Computed values

r2SCAN run on monoclinic SrV3O8 (space group C2/m), (100) surface, film 4.3 angstroms in thickness finished: highest spin moment of any atom = 0.424 μ_B
PBEsol run on inverse spinel Mg2TiO4 (space group Imma), V_Mg[0] (4-fold site), 28-atom supercell finished: mean radial displacement of the defect's first coordination shell (positive outward) = 0.139 Å, maximum host-atom displacement Δr_max = 0.193 Å
PET-OMat-S (machine-learned potential) run on Hf3VCN3 (space group Amm2), neutral V-on-Hf antisite (next to 1 C and 5 N), 32-atom cell, from the pure elements finished: E_form = 1.67 eV
HSE06 run on YScAgCu, (110)-oriented film, approximately 10 Å thick, with La on the outermost Y sites finished: theoretical band-gap energy = 0.00 eV
r2SCAN run on Sr3Pd (space group Cmcm), neutral O interstitial, 24-atom cell finished: maximum host-atom displacement Δr_max = 0.499 Å
r2SCAN run on rhombohedral WTeO6 (space group R-3) (remark: doubtful: two programs disagree under PBEsol) finished: average nearest-neighbour interatomic distance = 1.900 Å
r2SCAN run on hexagonal NbNi2 (space group P6_3/mmc), V_Ni[0] (site 2 of 2), 36-atom supercell finished: DOS within ~0.4 eV of E_F = 1.313 states/eV per atom
LDA run on tetragonal Hf2Ti4In2C (space group I4/mmm), (101) surface, film 19.6 angstroms in thickness (remark: doubtful: it includes the strain energy of another functional's geometry) finished: surface energy γ = 1.86 J/m²